Simulation summary

1. ScHfNi₂Ga₄ in Amm2, orthorhombic: DFT (r2SCAN) PDOS(EF) of scandium 3d orbitals per eV per atom of Sc 0.35, PDOS(EF) of hafnium 5d orbitals per eV per atom of Hf 0.49, PDOS(EF) of nickel 3d orbitals per eV per atom of Ni 0.22, PDOS(EF) of gallium 4s orbitals per eV per atom of Ga 0.010, PDOS(EF) of gallium 4p orbitals per eV per atom of Ga 0.11
2. BaZnBi₂ in I4/mmm, tetragonal: r2SCAN+rVV10 PDOS(EF) of barium 5d orbitals per eV per atom of Ba 0.18, PDOS(EF) of zinc 3d orbitals per eV per atom of Zn 0.001, PDOS(EF) of bismuth 6s orbitals per eV per atom of Bi 0.005, PDOS(EF) of bismuth 6p orbitals per eV per atom of Bi 0.17
3. Nb₃Ir₄Zn in P4/mmm, tetragonal: DFT (r2SCAN) PDOS(EF) of niobium 4d orbitals per eV per atom of Nb 1.06, PDOS(EF) of iridium 5d orbitals per eV per atom of Ir 0.49, PDOS(EF) of zinc 3d orbitals per eV per atom of Zn 0.019
4. MnAu₆Ga in C2/m, monoclinic: DFT (r2SCAN) PDOS(EF) of manganese 3d orbitals per eV per atom of Mn 0.22, PDOS(EF) of gold 5d orbitals per eV per atom of Au 0.084, PDOS(EF) of gallium 4s orbitals per eV per atom of Ga 0.10, PDOS(EF) of gallium 4p orbitals per eV per atom of Ga 0.44
5. Fe₃Co₂Ir in Cmmm, orthorhombic: DFT (r2SCAN) PDOS(EF) of iron 3d orbitals per eV per atom of Fe 0.72, PDOS(EF) of cobalt 3d orbitals per eV per atom of Co 0.21, PDOS(EF) of iridium 5d orbitals per eV per atom of Ir 0.27
6. Ag₅Te₄ in I4/m, tetragonal: DFT (r2SCAN) PDOS(EF) of silver 4d orbitals per eV per atom of Ag 0.12, PDOS(EF) of tellurium 5s orbitals per eV per atom of Te 0.009, PDOS(EF) of tellurium 5p orbitals per eV per atom of Te 0.82
7. SrCu₂Au₄ in I4/mmm, tetragonal: DFT (r2SCAN) PDOS(EF) of strontium 4d orbitals per eV per atom of Sr 0.35, PDOS(EF) of copper 3d orbitals per eV per atom of Cu 0.19, PDOS(EF) of gold 5d orbitals per eV per atom of Au 0.070
8. NbNi₇Pt₄ in P-1, triclinic: DFT (r2SCAN) PDOS(EF) of niobium 4d orbitals per eV per atom of Nb 0.55, PDOS(EF) of nickel 3d orbitals per eV per atom of Ni 0.97, PDOS(EF) of platinum 5d orbitals per eV per atom of Pt 0.47
9. CmAtO₅ in C2/c, monoclinic: DFT (r2SCAN) Cm 6d partial density of states at the Fermi level per eV per Cm atom 0.002, Cm 5f partial density of states at the Fermi level per eV per Cm atom 0.14, PDOS(EF) of astatine 6p orbitals per eV per atom of At 0.001, PDOS(EF) of oxygen 2p orbitals per eV per atom of O 0.031
10. Hf6Co16Si7 in Fm-3m: DFT (r2SCAN) PDOS(EF) of hafnium 5d orbitals per eV per atom of Hf 0.32, PDOS(EF) of cobalt 3d orbitals per eV per atom of Co 0.42, PDOS(EF) of silicon 3p orbitals per eV per atom of Si 0.17
11. V₇Al in Cmmm, orthorhombic: DFT (r2SCAN) PDOS(EF) of vanadium 3d orbitals per eV per atom of V 1.14, PDOS(EF) of aluminum 3p orbitals per eV per atom of Al 0.27
12. Rb3LiHg2F9 in P-3m1: DFT (r2SCAN) PDOS(EF) of mercury 5d orbitals per eV per atom of Hg 0.39, PDOS(EF) of fluorine 2p orbitals per eV per atom of F 0.17
13. Ba₃Ta₂S₇ in Cmmm, orthorhombic: r2SCAN+rVV10 PDOS(EF) of barium 5d orbitals per eV per atom of Ba 0.078, PDOS(EF) of tantalum 5d orbitals per eV per atom of Ta 1.00, PDOS(EF) of sulfur 3p orbitals per eV per atom of S 0.096
14. Hf2Ti3In3 in Immm: DFT (r2SCAN) PDOS(EF) of hafnium 5d orbitals per eV per atom of Hf 0.66, PDOS(EF) of titanium 3d orbitals per eV per atom of Ti 0.69, PDOS(EF) of indium 5s orbitals per eV per atom of In 0.013, PDOS(EF) of indium 5p orbitals per eV per atom of In 0.13
15. Ni₃Rh₂Ir₂ in C2/m, monoclinic: DFT (r2SCAN) PDOS(EF) of nickel 3d orbitals per eV per atom of Ni 1.05, PDOS(EF) of rhodium 4d orbitals per eV per atom of Rh 1.02, PDOS(EF) of iridium 5d orbitals per eV per atom of Ir 1.08
16. Mg₂Rh₃P in R-3m, rhombohedral: DFT (r2SCAN) PDOS(EF) of rhodium 4d orbitals per eV per atom of Rh 0.64, PDOS(EF) of phosphorus 3p orbitals per eV per atom of P 0.28